DFT results

Ba2MnTe3 [Pnma] (at 300 K) was studied in r²SCAN+rVV10, where its lattice contribution to the thermal conductivity parallel to a equals 1.2 W/mK, its κ_L along b equals 1.9 W/mK and its LTC along the c-axis equals 1.1 W/mK.
Mg2GeO4 [Imma] was studied in r²SCAN, where its root mean square displacement (RMSD) of O along the crystallographic a axis at 298 K equals 0.069 angstrom, its √⟨u_b²⟩ of O at 298 K equals 0.066 angstrom and its rms vibrational amplitude of oxygen in the c direction at 298 K equals 0.065 angstrom.
Within r²SCAN and r²SCAN+rVV10, Rb2S3 [Cmc21] is found to have an ε_∞ of 3.66, a lattice contribution to the static dielectric constant of 2.67, a refractive index of 1.91, a birefringence Δn of 0.309, a R (below E_g) of 0.098 and an electronic part of the polarisability (α_el) of 16.5 Å³ per formula unit.
Within r²SCAN+U, LaCrSeO6 [P-31c, trigonal] (absolute temperature 600 K) is found to have a third-order anharmonic force in classically sampled thermal configurations as a percent of the harmonic force of 17, a percentage contribution of four-phonon processes to the scattering of heat-carrying phonons of 9 and a coherences' conductivity κ_C as a percentage of total lattice thermal conductivity of 15.